At the r2SCAN shifted to the HSE06 gap level, monoclinic BaP$_{4}$O$_{11}$ in P2$_{1}$/c shows a n (E ∥ b, λ = 589 nm) of 1.48, a refractive index at 589 nm for light polarized along c of 1.49 and a refractive index n at 589 nm for polarisation normal to (100) of 1.51.